Simulation summary

- layered hexagonal AlN with Hf donors on 6.25% of the cation sublattice and compensating metal-site vacancies on 2.08% of it, flat layers imposed, film constrained in plane to the (0001) net of the wurtzite phase, equibiaxial strain +3%, alloy modeled by one Al44Hf3N48 SQS: HSE06 on r2SCAN+rVV10 geometries (remark: not checked against measurements) top of the valence band relative to that in the wurtzite film after aligning at the anion sites 0.15 eV, lowest unoccupied level with respect to that of the wurtzite film, using the anions for alignment 0.42 eV
- calcium and titanium co-doped AlN, hexagonal BN-like polymorph with planarity enforced, 16.7% and 16.7% of cation sites respectively, film constrained in plane to the (0001) net of the wurtzite phase, equibiaxial strain -1%, alloy modeled by one Al32Ca8Ti8N48 SQS: HSE06 on r2SCAN+rVV10 geometries (remark: not checked against measurements) top of the valence band relative to that in the wurtzite film after aligning at the anion sites 0.50 eV, lowest unoccupied level with respect to that of the wurtzite film, using the anions for alignment -0.36 eV
- layered hexagonal Al0.75Sc0.25N with Hf donors on 6.25% of the cation sublattice and compensating metal-site vacancies on 2.08% of it, flat layers imposed, film constrained in plane to the (0001) net of the wurtzite phase, equibiaxial strain +2%, alloy modeled by one Al32Sc12Hf3N48 SQS: HSE06 on r2SCAN+rVV10 geometries (remark: not checked against measurements) top of the valence band relative to that in the wurtzite film after aligning at the anion sites 0.67 eV, lowest unoccupied level with respect to that of the wurtzite film, using the anions for alignment -0.20 eV